Simulation summary

| crystal | space group | theory | result |
|---|---|---|---|
| Y-Ni-Al compound YNiAl5 | P4/mmm | DFT (r2SCAN) | unscreened Drude plasma energy 5.13 eV; lowest of the three principal unscreened plasma energies 3.53 eV; lowest plasmon excitation energy 15.70 eV; solar energy absorption of an opaque layer 43 %; visible transmittance T_vis at a film thickness of 10 nm 18 %; width of the energy range where the principal components of Re ε differ in sign 0.00 eV |
| Ba2GeSi | Amm2 | DFT (r2SCAN) | product of resistivity and electron mean free path along the least favourable axis 113 ×10⁻¹⁶ Ω m² |
| C12H10N4 | P2_1/c | r²SCAN+rVV10 shifted to the HSE06 gap | static refractive index n(0) 1.90; high-frequency dielectric constant 3.59; n at 589 nm 1.99; long-wavelength birefringence 0.608; birefringence value (Δn) at λ = 589 nm 0.747; Abbe no. 11 |
| Sc-Pt-Cu compound Sc2Pt3Cu2 | C2/m | DFT (r2SCAN) | cell volume per atom 15.9 Å³/atom |